First-principles data

Ta6WPt [I4/mmm]; PBEsol; incompressibility 238 GPa